formula; space group; case; theory; remark; result
HNMe2 adsorbed on β-Si3N4(0001) with 6.0 Si-H and 6.0 NH per nm²; -; non-dissociative adsorption, θ = 0.67 nm⁻²; rev-vdW-DF2//r2SCAN+rVV10; not checked against measurements; adsorption energy (negative if bound) -0.47 eV
Ge(001)–GeO2 interface; -; "Ge atom (bonded to 3 Ge at 2.46 to 2.52 Å; 0.0 Å from the defect's centre; 0.6 Å into the Ge from the interface) at a Ge dangling bond (backed by three Ge) (charge -1; 0.6 Å into the Ge from the interface) in a stack"; HSE06 ΔSCF; "atoms' shifts narrowly missed their lab check; one small model of the interface"; core-level Ge 2p binding-energy shift (relative to the same atom without the defect) -0.99 eV
MoOCl3(ads) → MoCl3(ads) + O(ads) on Mo(110) at a Zn precoverage of 14.3 nm⁻²; -; supercell area of 1.12 nm²; rev-vdW-DF2; -; "Mo-O distance in the transition state (breaking bond) 3.11 Å; magnitude of the transition state's imaginary frequency (rigid slab) 19 cm-1; net Bader charge on the adsorbate in the transition state -1.44 e; zero-point correction to the forward barrier -0.03 eV"
o-Hf0.5Zr0.5O2(100) on a-SiO2; -; "O atom (bonded to 2 Hf at 2.06 to 2.15 Å and 1 Zr at 2.11 Å; 2.8 Å from the defect's centre; 2.0 Å into the orthorhombic Hf0.5Zr0.5O2 from the interface) at an O vacancy with added 2 F (charge +1; spin moment 1 μB; at the interface) in a stack"; r2SCAN ΔSCF on HSE06 geometries; "atoms' shifts narrowly missed their lab check; one small model of the interface; the alloy is an ordered stand-in; the mean of any spin-split line"; core-level O 1s binding-energy shift (relative to the mean line inside the orthorhombic Hf0.5Zr0.5O2 without the defect) 0.17 eV
MgO; Fm-3m; B on Mg's site next to Ti on Mg's site, charge +2, spin 1/2, about C1 symmetry, nucleus: Ti with 6 O at 1.97 to 2.15 Å, part of the defect and with the most spin; DD-PBE0 on HSE06 geometries; "transition-metal guests' couplings missed their lab check; the orbital term is left out, and may be large"; axial ⁴⁷Ti hyperfine coupling b (A∥ = a + 2b) 17.9 MHz
glassy Hf2Si2O5N2; -; reaction Si-O + NH3 → Si-NH2 + H-O of one molecule with one Si-O bond, at one 1.61 Å bond picked for a low product, with the attacked Si bonded to 3 O and 1 N, and the leaving O to 1 Si and 1 Hf at an angle of 97° to the bond; PBE0-D3(BJ) on r2SCAN+rVV10 geometries; "a learned potential made the glass; the highest of 2 saddles"; calculated gap of the cell at Γ (at the transition state) 5.27 eV
amorphous Ga-Zn oxide (Ga:Zn = 5:1); -; "O atom (neighbours Ga at 1.80 Å (which has 4 O), Ga at 1.81 Å (4 O); 3.35 Å from the defect) at an O vacancy (charge 0; the missing O was bonded to 3 Ga; nearest metals Ga at 1.5 Å, Ga at 1.7 Å, Ga at 2.4 Å, Ga at 3.1 Å and Ga at 3.4 Å)"; r2SCAN; "not checked against measurements; a learned potential made the glass; with the core hole its sign may differ"; "initial-state O 1s binding-energy shift (relative to its element's mean in the defect-free film) -0.69 eV; initial-state O 1s binding-energy shift (relative to the same atom without the defect) -0.67 eV"
α-quartz SiO2; P3221; Sn on Si's site next to interstitial H, net spin 1 μB at charge 0 and 0 μB at charge -1; r2SCAN + one-dimensional multiphonon theory with HSE06 coupling; "it has rearranged away from the named sites; the carrier changes its orbital on the way; depends on where the coupling is taken; such values missed their lab check badly, and real capture can be far faster"; direct multiphonon capture cross-section at 300 K (electron capture at charge 0) 9.2e-20 cm²
transition state for the gas-phase silylation reaction IrCl3 + SiH2Cl2 → Ir(SiHCl2)Cl2 + HCl; -; 2-step triplet route, step 2; ωB97X-D3(BJ); -; "magnitude of the imaginary frequency 692 cm-1; Ir-H distance (additional bond between the two reactants) 1.62 Å; Ir-H Mayer bond order (additional bond between the two reactants) 0.54; total Hirshfeld charge on the first reactant's atoms -0.12 e; net spin population on the first reactant's atoms 1.96"
4H-SiC; -; Be substitutional on C, 4H, charge +1, spin 3/2, on the quasi-cubic C site, C3v symmetry; DD-PBE0 on HSE06 geometries; this charge is never the stable one; "net spin on all the Be atoms 0.95 electrons; net spin on all the C atoms 0.97 electrons; net spin on all the Si atoms 1.08 electrons"
SiO2/Si(001) under 1.5% biaxial tension; -; "O atom (bonded to 2 Si at 1.60 to 1.62 Å with an angle of 149°; 4.3 Å from the defect's centre; 4.2 Å into the amorphous SiO2 from the other interface) at interstitial H (charge -1; 5.3 Å into the amorphous SiO2 from the interface) in a stack"; PBEsol ΔSCF on HSE06 geometries; "atoms' shifts narrowly missed their lab check; one small model of the interface"; "core-level O 1s binding-energy shift (relative to the same atom without the defect) -0.49 eV; initial-state part of the O 1s shift (relative to the same atom without the defect) -0.50 eV; final-state (screening) part of the O 1s shift (relative to the same atom without the defect) 0.01 eV"
acac adsorbates on Ni2Al3(10-11) with Al termination; -; 1.21 nm² cell, acac: acetylacetonate; RPBE//rev-vdW-DF2; "not checked against measurements; a forced packing, past saturation"; mean formation energy per adsorbate (4.1 per nm², against CH4(g), H2O(g) and H2(g)) 5.89 eV
a parallel bilayer of GaSe-type AlS on PtS2 in AbC AbbA stacking; -; sites lettered from the bottom, anions in capitals, strained to a common lattice; r2SCAN+rVV10; not checked against measurements; calculated band gap 1.7 eV
the reaction AlF* → Al* + F* on Rh(100); -; -; r2SCAN+rVV10//rev-vdW-DF2; the same calculation in rev-vdW-DF2 missed its lab check; "activation barrier from the adsorbed reactant 2.13 eV; energy of the transition state relative to the gas-phase reactant -2.08 eV"
single interstitial Co atom in a-La2O3; -; EF halfway between the valence and conduction band edges; HSE06 on r2SCAN geometries; "not checked against measurements; a learned potential made the glass"; most stable charge state 2 e
Rh_5 on OH-covered monoclinic HfO2(-111) (terminal OH: 2.3 nm⁻², bridging OH: 2.3 nm⁻²); -; lowest-energy geometry found, no chemical reaction with the support; r2SCAN+rVV10; "this method missed its lab check; may include a change of the surface itself; rests on an intact structure that is metastable against reacting with the surface"; energy to detach one atom as an isolated adatom 1.22 eV
otherwise H-saturated Ge(110) surface; -; "band of the antisymmetric Ge-B stretch of BH2 bonded to two Ge (mixed with the motion of the slab's own bonds; one mode per cell) at the reacting site after the step B2H6(g) → BH3* + BH3(g) (at two bonded surface atoms (bare Ge and bare Ge)), 1.4 nm² surface cell"; rev-vdW-DF2; "not checked against measurements; the product may have lower forms"; infrared intensity (per cell, field normal to the surface) 0.1 km/mol
one Br atom on free-standing 1H-MoS2 monolayer doped with one O on an upper-face S site; -; as landed from underneath; rev-vdW-DF2 on r2SCAN+rVV10 geometries; -; net spin moment 1 μB
Ti2N; P4_2/mnm; In interstitial; optB86b-vdW on r2SCAN geometries; "not checked against measurements; a lower, disordered structure isn't counted"; solution energy (against bulk In) 6.37 eV
surface reaction AlH(CH3)2(ads) → AlH(CH3)(ads) + CH3(ads) on Al/Sc-terminated Al3Sc(111) with preadsorbed Sc at a coverage of 10.3 nm⁻²; -; supercell area of 1.16 nm²; harmonic transition-state theory on optB88-vdW//rev-vdW-DF2; "the same calculation in rev-vdW-DF2 missed its lab check on clean surfaces' barriers; an adsorbed state may be short-lived; the program warned about an electronic state; further bonds break past the saddle"; log10 of the backward rate constant in s⁻¹ (300 °C, per site at unit coverages) 9.8
ZnO; -; Tc substitutional on Zn, charge +3, spin 1, about C3v symmetry, nucleus: Tc with 5 O at 1.83 to 2.11 Å, part of the defect and with the most spin; PBEsol on HSE06 geometries; -; net spin on the atom (in its Voronoi cell) 1.381 electrons
the transition state of the gas-phase protolysis Ru(Me-amd)2(CO)2 + HN(CH3)2 → Ru(N(CH3)2)(Me-amd)(CO)2 + HMe-amd; -; "singlet path; HMe-amd: N,N'-dimethylacetamidine, Me-amd: N,N'-dimethylacetamidinate"; ωB97X-D3(BJ); -; "H-N distance (forming bond) 1.21 Å; H-N Mayer bond order (forming bond) 0.58"
interstitial Si near the interface of Si4O5N2 on Si(001); -; 4.4 Å into the amorphous Si4O5N2 from interface 1, bonded to 1 N + 1 O at charge +2, bonded to 1 H + 1 N + 1 O + 1 Si at charge 0, Fermi level at the VBM of Si, against Si; r2SCAN; "one site in one model; not checked against measurements"; "formation energy (charge +2) 3.99 eV; formation energy (charge +1) 3.32 eV"
Si; -; substitutional B impurity neighboring a substitutional Se impurity, charge 0, spin 1/2, about Cs symmetry, nucleus: Si with 3 Si at 2.34 to 2.35 Å and 1 Se at 2.53 Å, with the most spin, mean of 2 alike; PBEsol on HSE06 geometries; "probably depends on the cell's size; the isotropic part lacks core polarization"; "isotropic ²⁹Si hyperfine coupling a -17.1 MHz; axial ²⁹Si hyperfine coupling b (A∥ = a + 2b) -9.54 MHz"
amorphous In-Zn oxide (In:Zn = 1:5); -; "In atom (bonded to 5 O; 2.05 Å from the defect) at an O vacancy (charge +2; the missing O was bonded to 1 In and 2 Zn; nearest metals In at 2.1 Å, Zn at 2.3 Å, Zn at 2.4 Å, Zn at 3.1 Å and Zn at 3.1 Å)"; LAK on r2SCAN geometries; "such values missed their lab check, which had only other elements; a learned potential made the glass"; quadrupole coupling C_Q of ¹¹⁵In 234 MHz
reaction NiCp(NO)* → Ni(cyclo[CCHCHCHCH])(NO)* + H* on Ni/Si-terminated NiSi(111) precovered with 2.6 Si per nm²; -; supercell area of 1.16 nm²; r2SCAN+rVV10//rev-vdW-DF2; "the same calculation in rev-vdW-DF2 missed its lab check on clean surfaces' barriers; an adsorbed state may be short-lived"; activation barrier from the adsorbed reactant 1.42 eV
bixbyite In2O3; Ia-3; Rh on In's site, on the In site with 6 O neighbours at a mean 2.18 Å, net spin 1 μB at charge +1 and 0 μB at charge 0; HSE06; such values missed their lab check; "relaxation energy (charge +1, from the geometry of charge 0) 0.66 eV; Huang Rhys factor (charge +1, from the geometry of charge 0) 12; effective phonon energy (charge +1, along the +1/0 configuration coordinate) 48 meV; relaxation energy (charge 0, from the geometry of charge +1) 0.69 eV; Huang Rhys factor (charge 0, from the geometry of charge +1) 13; effective phonon energy (charge 0, along the +1/0 configuration coordinate) 47 meV"
sapphire (Al2O3); -; Zn substitutional on Al neighboring a Cu interstitial, minimum-energy configuration at every charge state; HSE06; not checked against measurements; "relaxation volume (charge +1, Fermi level at the valence band top) 15.2 Å³; relaxation volume (charge +1, Fermi level at the conduction band bottom) 23.4 Å³"
interstitial O near the interface of amorphous HfO2 on amorphous InGaZnO4; -; 5.9 Å into the amorphous InGaZnO4 from interface 2, bonded to 1 In + 1 O + 1 Zn at charge 0, bonded to 1 Ga + 1 In + 1 Zn at charge -2, Fermi level at the VBM of amorphous InGaZnO4, against O2 molecules; HSE06; "one site in one model; its depth differs with its charge; not checked against measurements"; "formation energy (charge -1) 3.22 eV; formation energy (charge -2) 4.63 eV"
amorphous GaZnO_x (Ga/Zn = 1/1); -; "O atom (bonded to 1 Ga and 2 Zn; 3.03 Å from the defect) at an O vacancy (charge +2; the missing O was bonded to 2 Ga and 1 Zn; nearest metals Ga at 2.0 Å, Ga at 2.1 Å, Zn at 2.5 Å, Ga at 3.3 Å and Ga at 3.4 Å)"; HSE06 on r2SCAN geometries; "such values missed their lab check; a learned potential made the glass; the sign means little, as η is near 1"; quadrupole coupling C_Q of ¹⁷O 4.39 MHz
Zn2 adsorbed on single-layer 1T-PtSe2; -; lowest-energy flat-lying configuration; r2SCAN+rVV10; -; "shortest Zn-Zn distance within the cluster 2.54 Å; shortest distance to a surface Se atom 2.72 Å; net Bader charge on the cluster 0.53 e; net Hirshfeld spin moment on the cluster 0.0 μB; adhesion energy against the free cluster frozen in this shape (positive if bound) 0.96 eV"
amorphous In-Zn oxide (In:Zn = 1:3); -; "Zn atom (neighbours O at 1.97, 2.00 and 2.09 Å; H at 1.67 Å; nearest metal Zn at 2.88 Å; 1.67 Å from the defect) at an O vacancy with one H 2.2 Å away (charge -1; as H on metal; the missing O was bonded to 1 In and 3 Zn; the metals nearest to the vacant site are Zn at 1.6 Å, In at 1.9 Å, Zn at 2.1 Å, Zn at 2.2 Å and Zn at 3.2 Å)"; r2SCAN; "such values missed their lab check; a learned potential made the glass; the structure isn't a minimum in HSE06; it may ionize in a larger cell; metals trap two of the electrons, and in HSE06 such forms are almost never as stable as charge +1"; "quadrupole coupling C_Q of ⁶⁷Zn 21.9 MHz; field-gradient asymmetry η 0.72"